Simulation summary

crystal	functional	remark	thermodynamic energy threshold E_thr at 0 K [eV]
gas-phase DI channel e⁻ + SbOF2 → 2e⁻ + SbOF⁺ + F	PBE0-D3(BJ)//ωB97X-D3(BJ)	not checked against measurements	13.27
gas-phase dissociative ionization e⁻ + HfCpF2 → HfCpF⁺ + F + 2 e⁻	PBE0-D3(BJ)//ωB97X-D3(BJ)	not checked against measurements	13.08